Benchmark for cubic ZrO2

C12: calculated: LAK 95.47 GPa; SevenNet-l3i5 (machine-learned potential) 118.3 GPa; r²SCAN 104 GPa; rVV10+U 95.75 GPa; vdW-DF-cx 110.3 GPa; rigid-ion Morse (force field) 118.1 GPa; DFT-LDA 118.3 GPa; r2SCAN+rVV10 111.1 GPa; GGA-PBE 93.85 GPa; PET-OMat-S (machine-learned potential) 93.87 GPa; GGA-PBEsol 107.2 GPa; MACE-MPA-0 (machine-learned potential) 91.94 GPa; AM05 102.5 GPa; optB88-vdW 100.5 GPa | lab: 110 GPa (cubic, single crystal, Y2O3-stabilised, 4-20 wt% Y2O3)
C44: calculated: SevenNet-l3i5 (machine-learned potential) 60.94 GPa; vdW-DF-cx 69.15 GPa; r²SCAN 70.1 GPa; MACE-MPA-0 (machine-learned potential) 38.58 GPa; DFT-LDA 72.3 GPa; rVV10+U 60.79 GPa; GGA-PBE 60.18 GPa; LAK 64.4 GPa; SevenNet-0 (machine-learned potential) 62.36 GPa; r2SCAN+rVV10 72.44 GPa; rigid-ion Morse (force field) 111 GPa; PET-OMat-S (machine-learned potential) 62.12 GPa; optB88-vdW 68.69 GPa; GGA-PBEsol 66.52 GPa | lab: 60 GPa (cubic, single crystal)
C11: calculated: PET-OMat-S (machine-learned potential) 519 GPa; PET-MAD-S 1.6 (machine-learned potential) 569.1 GPa; rVV10+U 514.8 GPa; GGA-PBEsol 548.9 GPa; r2SCAN+rVV10 561.5 GPa; r²SCAN 563.6 GPa; LAK 546.8 GPa; optB88-vdW 533 GPa; DFT-LDA 573.6 GPa; SevenNet-l3i5 (machine-learned potential) 459.4 GPa; AM05 546.5 GPa; vdW-DF-cx 547.2 GPa; MACE-MPA-0 (machine-learned potential) 509.4 GPa; GGA-PBE 519.9 GPa | lab: 410 GPa (cubic, single crystal, Y2O3-stabilised, 4-20 wt% Y2O3)